{"compound": "monoclinic AuSbTe", "space_group": "C2/m", "system": "(101)-oriented surface", "method": "r²SCAN+rVV10", "surface energy [J/m2]": 0.32}
{"compound": "monoclinic Ca2Cu2Si", "space_group": "C2/c", "system": "(110)-oriented surface", "method": "DFT (r2SCAN)", "surface energy [J/m2]": 0.82}
{"compound": "Pd5InAs", "space_group": "P4/mmm", "system": "(100) surface", "method": "DFT (r2SCAN)", "surface energy [J/m2]": 1.38}
{"compound": "orthorhombic GaLa3Se6", "space_group": "Cmc21", "system": "(221)-oriented surface", "method": "DFT (r2SCAN)", "surface energy [J/m2]": 0.48}
{"compound": "C40 niobium disilicide", "system": "(11-20)-oriented surface", "method": "DFT (r2SCAN)", "surface energy [J/m2]": 2.18}
{"compound": "hexagonal Sc3Tc", "space_group": "P63/mmc", "system": "(20-21)-oriented surface", "method": "r²SCAN+rVV10", "surface energy [J/m2]": 1.35}
{"compound": "tetragonal FeIr2Th", "space_group": "P4/mmm", "system": "(100)-oriented surface", "method": "DFT (r2SCAN)", "surface energy [J/m2]": 1.29}
{"compound": "tetragonal Ru5YZr4", "space_group": "P4/mmm", "system": "(001)-oriented surface", "method": "DFT (r2SCAN)", "surface energy [J/m2]": 1.98}
{"compound": "Cs3P2I9", "space_group": "P-3m1", "system": "(10-12) surface", "method": "r²SCAN+rVV10", "surface energy [J/m2]": 0.19}
{"compound": "tetragonal As16Cd3CoIn8Sn4", "space_group": "I-4m2", "system": "(103)-oriented surface", "method": "r²SCAN+rVV10", "surface energy [J/m2]": 0.79}
{"compound": "orthorhombic GaSb3SnZn", "space_group": "Imm2", "system": "(013)-oriented surface", "method": "r²SCAN+rVV10", "surface energy [J/m2]": 0.62}
{"compound": "orthorhombic CoRu", "space_group": "Pmma", "system": "(111)-oriented surface", "method": "DFT (r2SCAN)", "surface energy [J/m2]": 2.65}
{"compound": "tetragonal La2SnTe", "space_group": "I41/amd", "system": "(001)-oriented surface", "method": "DFT (r2SCAN)", "surface energy [J/m2]": 0.54}
{"compound": "tetragonal Al2LaPd2", "space_group": "P4/nmm", "system": "(104)-oriented surface", "method": "r²SCAN+rVV10", "surface energy [J/m2]": 1.52}
{"compound": "LiRh3", "space_group": "Imm2", "system": "(011) surface", "method": "DFT (r2SCAN)", "surface energy [J/m2]": 2.05}
{"compound": "monoclinic FeSc2Si2", "space_group": "C2/m", "system": "(001)-oriented surface, spin-unpolarized", "method": "DFT (PBEsol)", "surface energy [J/m2]": 1.65}
{"compound": "monoclinic SbSc3Se2", "space_group": "C2/c", "system": "(131)-oriented surface", "method": "DFT (PBEsol)", "surface energy [J/m2]": 0.50}
{"compound": "rhombohedral O2RbY", "space_group": "R-3m", "system": "(10-14)-oriented surface", "method": "r²SCAN+rVV10", "surface energy [J/m2]": 0.74}
{"compound": "gamma-brass (Cu5Zn8)", "system": "(110)-oriented surface", "method": "DFT (r2SCAN)", "surface energy [J/m2]": 1.35}
{"compound": "tetragonal GeSb16Si7Zn8", "space_group": "I-4", "system": "(001)-oriented surface", "method": "DFT (r2SCAN)", "remark": "may be polar", "surface energy [J/m2]": 0.69}
{"compound": "tetragonal zinc orthotitanate", "system": "(100)-oriented surface", "method": "r²SCAN+rVV10", "surface energy [J/m2]": 1.49}
{"compound": "orthorhombic CoCuZr", "space_group": "Imma", "system": "(211)-oriented surface", "method": "DFT (r2SCAN)", "surface energy [J/m2]": 1.99}
{"compound": "monoclinic AsGe2S2", "space_group": "C2/m", "system": "(60-1)-oriented surface", "method": "r²SCAN+D4", "remark": "perhaps lowered by a distortion", "surface energy [J/m2]": 0.16}
{"compound": "hcp Sc", "space_group": "P63/mmc", "system": "(11-20) surface", "method": "DFT (r2SCAN)", "surface energy [J/m2]": 1.35}
{"compound": "NaBa4Al2B8O18Cl3", "space_group": "P42nm", "system": "(001) surface", "method": "DFT (r2SCAN)", "surface energy [J/m2]": 1.07}
{"compound": "orthorhombic Ca3Ga3Si2", "space_group": "Cmcm", "system": "(041)-oriented surface", "method": "DFT (r2SCAN)", "surface energy [J/m2]": 0.67}
{"compound": "Ti3GeN", "space_group": "Cmcm", "system": "(130) surface", "method": "r²SCAN+rVV10", "surface energy [J/m2]": 1.97}
{"compound": "Ru3Ir5", "space_group": "I-4m2", "system": "(112) surface", "method": "DFT (r2SCAN)", "surface energy [J/m2]": 2.99}
{"compound": "rhombohedral Fe3In2", "space_group": "R-3m", "system": "(0001)-oriented surface", "method": "DFT (r2SCAN)", "surface energy [J/m2]": 0.86}
{"compound": "orthorhombic Se2Y3", "space_group": "Pnma", "system": "(001)-oriented surface", "method": "DFT (r2SCAN)", "surface energy [J/m2]": 0.71}
{"compound": "NbMo", "space_group": "Cmmm", "system": "(101) surface", "method": "DFT (r2SCAN)", "surface energy [J/m2]": 2.91}
{"compound": "cubic HfZn", "space_group": "Pm-3m", "system": "(211)-oriented surface", "method": "DFT (r2SCAN)", "surface energy [J/m2]": 2.05}